Calculated properties

optB88-vdW//rev-vdW-DF2 run on Nb(CO)* → Nb* + CO* on the Si-terminated (10-12) surface of NbSi2 (remark: the same calculation in rev-vdW-DF2 missed its lab check; the surface itself rearranges) finished: intrinsic activation energy of the surface step, from the adsorbed reactant = 0.83 eV
harmonic transition-state theory on optB88-vdW//rev-vdW-DF2 run on C2H5_ad → CH3CH_ad + H_ad on the (010) facet of ScSi terminated by both Sc and Si (axis lengths c < a < b) (remark: the same calculation in rev-vdW-DF2 missed its lab check on barriers) finished: log10(kf/s⁻¹) at 200 °C = -2.5, log10(kf/s⁻¹) at 300 °C = 0.2, log10(kf/s⁻¹) at 400 °C = 2.2, log10 of the reverse rate constant in s⁻¹ at 300 °C, per site at unit coverages = 5.9
transition-state theory on rev-vdW-DF2//r²SCAN+rVV10 run on 4H-SiC(0001), with one OH on each top Si atom, reaction Mo(CO)6 → Mo(CO)5* + CO, 0.98 nm² cell, gas at 10 Pa (remark: this method missed its lab check on sticking probabilities; on the hexagonally stacked one of this polytype's two terraces) finished: log10(r_net / s⁻¹) per site at 150 °C, competing reactions neglected = -14.7, log10(r_net / s⁻¹) per site at 250 °C, competing reactions neglected = -11.8, log10(r_net / s⁻¹) per site at 350 °C, competing reactions neglected = -9.8, log10(r_net / s⁻¹) per site at 450 °C, competing reactions neglected = -8.3
r²SCAN+rVV10 run on W adatom on the S side of free-standing monolayer Janus 2H-WSSe (remark: the same atoms are lower as another defect; not checked against measurements) finished: uncharged-defect formation energy (μ_W from bulk bcc W) = 6.15 eV
PBEsol on r²SCAN+rVV10 geometries run on P4mm PbTiO3(001) ferroelectric capacitor with SrO-terminated SrRuO3(001) top and bottom electrodes in short circuit, film: 17 cation layers, termination: TiO2, biaxial strain: -3%, electrodes: SrRuO3 (cubic perovskite) strained to the film, model: abrupt single-domain (remark: the same calculation in HSE06 missed its lab check; sensitive to spin; carriers spilled into the film in r2SCAN+rVV10, so barriers and fields reflect a pinned band edge, not the interface) finished: electron injection barrier at the electrode from which the polarization points away = 1.82 eV, n-type SBH (polarization into the interface) = -0.54 eV, hole SBH at the interface on the tail side of the polarization vector = -0.15 eV, hole Schottky barrier height with polarization pointing toward the interface = 2.21 eV
r2SCAN meta-GGA run on ruthenium aluminide (Pm-3m), (110)[001] shear with a fixed superimposed hydrostatic pressure of 4 GPa, other stresses relaxed to their hydrostatic values, stress and strain in excess of the hydrostatic preload (remark: run without spin, though a magnetic state lies lower at the highest stress) finished: shear-induced dilatation at 1.4% shear strain = 0.0 %, shear-induced dilatation at 3.5% shear strain = 0.1 %, shear-induced dilatation at 7% shear strain = 0.3 %, shear-induced dilatation at 10.5% shear strain = 0.7 %, shear-induced dilatation at 14% shear strain = 1.2 %, shear-induced dilatation at 17.5% shear strain = 1.8 %
RPBE run on single Mo adatom on 1 ML pseudomorphic Co/Cu(111) (remark: not checked against measurements; the added element's arrangement is assumed) finished: lowest hopping diffusion barrier = 0.335 eV
HSE06 on r²SCAN geometries run on amorphous-phase Ga2O3, O atom (bonded to 3 Ga; 2.91 Å from the defect) at interstitial H (charge -1; as H on metal; nearest metals Ga at 1.6 Å, Ga at 2.5 Å, Ga at 2.6 Å, Ga at 2.8 Å and Ga at 3.7 Å) (remark: such values missed their lab check; a learned potential made the glass; usually not the lowest form at this charge; includes a lasting rearrangement of the glass) finished: NQCC C_Q for ¹⁷O = 6.86 MHz
r2SCAN meta-GGA run on an extra C atom in amorphous TiSi, in one cell, at the most stable site, with nearby atoms Si 1.84, Ti 2.04, Ti 2.09, Ti 2.19, Ti 2.20, Ti 2.32 Å away (remark: a learned potential made the glass) finished: Bader charge on C = -2.25 e, approximate V̄_C per atom = 4.7 Å3, largest single-atom displacement in the host matrix (species: Si) = 0.75 Å
RPBE//r²SCAN+rVV10 run on Si(001)-(2×1):Cl, reaction SiH3(g) + Cl* → SiH3Cl(g) (abstraction by a radical) at a surface Ge atom next to Ge, 2.36 nm² simulation cell (remark: r2SCAN+rVV10 missed its lab check on barriers; a barrierless path may exist) finished: activation energy with respect to the adsorbed reactant = 0.00 eV, ΔETS with reactants at infinite separation as reference = 0.06 eV, reverse barrier from the adsorbed products = 1.20 eV, effective energy barrier including the desorption step (largest climb from any state to any later state) = 0.06 eV
ωB97X-D3(BJ) run on the gas-phase abstraction In(CH3)3 + OH → In(CH2)(CH3)2 + H2O finished: Hirshfeld atomic charge of indium in product 1 = 0.58 e, O–H internuclear separation for the new bond in the second-listed product = 0.96 Å, Mayer bond order of the new O-H bond in the second product = 1.00, q_Hirshfeld(O) in product 2 = -0.33 e
transition-state theory on rev-vdW-DF2//r²SCAN+rVV10 run on amorphous Si3N4 with 4.3 NH2 and 4.3 NH per 100 Å² of surface, reaction N-H* + Ru(EtCp)2 → N-Ru(EtCp)* + EtCpH (Ru(EtCp)2 = bis(ethylcyclopentadienyl)ruthenium) at a full inhibitor layer of methanesulfonic acid (bound by MeSO3H + NH2* → CH3SO3* + NH3; 3.4 per nm²), less one molecule per cell,, 10 Pa gas pressure, 1.16 nm² cell (remark: not checked against measurements; a spectator ligand has slipped on or left its metal; an unconfirmed saddle; its edge-sharing tetrahedra may be unusually reactive; one patch of a glass that a learned potential made; the slab has a lower form; with estimated vibrations) finished: Arrhenius activation energy for reaction from the adsorbed state (250 °C) = 3.20 eV, base-10 logarithm of the unimolecular rate constant from the adsorbed state in s⁻¹ at 250 °C = -17.9, log10 of the rate constant of the reverse reaction in s⁻¹ at 250 °C = 1.8, base-10 logarithm of the reactive sticking coefficient, 250 °C = -29.7